DFT results

## rutile GeO2 in P42/mnm, Mo on Ge's site, charge 0, spin 1, about D2h symmetry, nucleus: Ge with 6 O at 1.86 to 1.91 Å, 3.47 Å from the atom with the most spin, mean of 4 alike
hybrid DFT (HSE06) results
remark: the isotropic part lacks core polarization
a_iso(⁷³Ge): -6.25 MHz
anisotropic ⁷³Ge hyperfine coupling constant b (A∥ = a + 2b): -0.25 MHz

## otherwise clean InN(11-20), reaction H2(g) + CH3* → H* + CH4(g) (exchange with a surface group; the molecule's H atom bonds to the surface group's C atom, and the rest of the molecule stays on the surface) at a surface In atom, a neighbouring N bears H, 1.40 nm² cell
RPBE//r²SCAN+rVV10 results
remark: not checked against measurements
E_ads before reaction (negative = bound): 0.09 eV
reaction energy after desorption of the gaseous product, relative to the separated reactants: -0.13 eV
energy change from separated reactants to products still adsorbed on the surface: 0.01 eV
desorption energy of the gas-phase product: -0.13 eV